Calculated properties

Q: What does HSE06 ΔSCF on r²SCAN+rVV10 geometries give for an N atom (in C7H11HfN; bonded to 2 C and Hf; accepting an H bond from O) of the adsorbed product of the step O-Hf(C5H5)(NMe2)2* + H → O-Hf(C5H5)(NMe2)* + HNMe2 (earlier: HfCp(NMe2)3 binds at O-H and loses NMe2 as HNMe2) on α-cristobalite SiO2 (101) with silanol number α_OH = 4.9 nm⁻² (single silanols) (coverage 0.61 per nm²) (remark: its lab check passed, but had no case like this; the product may have lower forms)?
A: The N 1s XPS binding energy referred to the vacuum level of the surface before adsorption and calibrated to a single measured peak is 402.98 eV.

Q: What does HSE06 ΔSCF on r²SCAN+rVV10 geometries give for a surface N atom (bonded to 3 Si, and to Al of the adsorbate; 0.1 Å below the adsorbate-free surface's top heavy atom) beside reacted AlMe2Cl (split into CH3Al (on N), CH3 (on Si) and Cl (on Si)) on bare β-Si3N4(10-10) (coverage 0.76 per nm²) (remark: its lab check passed, but had no case like this; other products may be lower)?
A: The N 1s XPS binding energy referred to the vacuum level of the surface before adsorption and calibrated to a single measured peak is 404.23 eV and the binding energy offset of the nitrogen 1s photoemission peak from the substrate's own peak is 0.65 eV.